## a-SiO$_2$ (4.1 OH/nm²), reaction Ru(tmm)(CO)3 → Ru(tmm)(CO)2* + CO (Ru(tmm)(CO)3 = tricarbonyl(trimethylenemethane)ruthenium) at a full inhibitor layer of (3-aminopropyl)triethoxysilane (bound by APTES + H* → SiC7H18NO2* + C2H6O; 1.4 per nm²), less one molecule per cell,, surface cell area 1.45 nm²
r2SCAN+rVV10 results
remark: one patch of a glass that a learned potential made; the slab has a lower form
Bader charge on the reacting O atom in the transition state: -1.46 e
Bader charge on the reacting Ru atom in the transition state: 0.85 e
Bader charge on the reacting C atom in the transition state: 1.08 e